First-principles data

Crystal, Space group, Functional, Result
CdSnHg2Te4, No. 47, GGA-PBEsol, density of states within about 0.2 eV of the Fermi level 0.371 states/eV per atom
CsRbCr2F10, No. 4, PBE+U, "theoretical gap between filled and empty bands at the mesh's k-points, which can be wider than the band gap (0 if under 0.1 eV) 1.76 eV"